Formula & Space group & Theory & Proportion of κ$_{lat}$ due to intermode phonon tunnelling at 300 K (Boltzmann transport, r²SCAN+U) [%] & Mean phonon Γ/ω (r2SCAN+U, 300 K) [%] \\
\hline
CsNiAsO$_4$ & No. 148 & Boltzmann equation in r2SCAN+U & 5.86 & 1.8 \\